fluorite calcium fluoride, vacancy-mediated Zn diffusion on the Ca sublattice, path: the lowest for long-range travel, charge -2 / r2SCAN meta-GGA (remark: not checked against measurements) / migration energy: 1.77 eV